{"compound": "BaPb₃V₂O₈", "space_group": "#38", "method": "MACE-MPA-0 (machine-learned potential)", "V/N [Å3/atom]": 15}
{"compound": "GaAl₆As₆Sb", "space_group": "#8", "system": "neutral V_{As} center (site 3 of 6), supercell size: 42 atoms", "method": "r2SCAN+D3(BJ)", "net magnetic moment of the simulation cell (spin only) [μB]": 1, "highest spin moment of any atom [μB]": 0.109}
{"compound": "Pd₃Se₂", "space_group": "#155", "method": "GGA-PBEsol", "V/N [Å3/atom]": 18}
{"compound": "Cu₂ZnSiSSe₃", "space_group": "#8", "system": "(010)-oriented surface, thickness t = 11.5 Å", "method": "HSE06", "calculated band-gap energy [eV]": 2.2}
{"compound": "Zr4SnC2Se", "space_group": "P-6m2", "system": "neutral Se-on-C antisite, 32-atom cell", "method": "GGA-PBEsol", "remark": "doubtful", "density of states within about 0.4 eV of the Fermi energy [states/eV per atom]": 0.312}
{"compound": "ordered Ba₀.₅Sr₀.₅RuTeO₆", "space_group": "#5", "method": "LDA", "highest spin moment of any atom [μB]": 1.399}
{"compound": "HfNb4C3", "space_group": "P63/mmc", "method": "AM05", "density of states within about 0.4 eV of the Fermi energy [states/eV per atom]": 0.585}
{"compound": "ordered AlAs₀.₅Sb₀.₅", "space_group": "#166", "method": "LDA", "density of states within about 0.2 eV of the Fermi energy [states/eV per atom]": 0.375, "Fermi velocity averaged over the Fermi surface [10⁵ m/s]": 8.328}
{"compound": "Y₂Ni₃", "space_group": "#64", "system": "(110)-oriented surface, thickness t = 6.6 Å", "method": "LDA", "remark": "doubtful: it includes the strain energy of another functional's geometry", "specific surface energy [J m⁻²]": 1.8}
{"compound": "TaNb₂VN₄", "space_group": "#187", "system": "Cr_{V} center, substitution level 1/4", "method": "PET-OMat-S (machine-learned potential)", "substitution energy [eV]": 1.5}
{"compound": "MgPtAs", "space_group": "#216", "system": "neutral Mg_{Pt} center, supercell size: 48 atoms, reference: pure elements", "method": "PBEsol+SOC", "remark": "doubtful: it includes the strain energy of another functional's geometry", "ΔEf [eV]": 1.1}
{"compound": "W₂Rh₉Zn", "space_group": "#123", "system": "Co_{Rh} center (site 4 of 4), doped with 11.1% cobalt", "method": "GGA-PBEsol", "density of states within about 0.4 eV of the Fermi energy [states/eV per atom]": 0.842}
{"compound": "cubic perovskite SrFeO3", "space_group": "Pm-3m", "method": "r²SCAN", "density of states within about 0.4 eV of the Fermi energy [states/eV per atom]": 0.165, "spin polarization around the Fermi energy [%]": 11.20, "highest spin moment of any atom [μB]": 3.291, "measured": "ordered moment 2.7 μB (cubic perovskite, for Fe, spiral order, near-stoichiometric oxygen)"}
{"compound": "NiWP₂", "space_group": "#194", "system": "(10-10)-oriented surface, thickness t = 5.7 Å", "method": "HSE06", "calculated band-gap energy [eV]": 0.0}
{"compound": "Mg2Hg3Zn2Te7", "space_group": "P1", "system": "Al substituting for Zn (site 1 of 2), 1 in 4", "method": "HSE06", "calculated max. energy gap near EF [eV]": 1.135, "calculated HOMO-LUMO gap [eV]": 0.000}
{"compound": "CaAs₂", "space_group": "#62", "method": "SevenNet-0 (machine-learned potential)", "V/N [Å3/atom]": 24}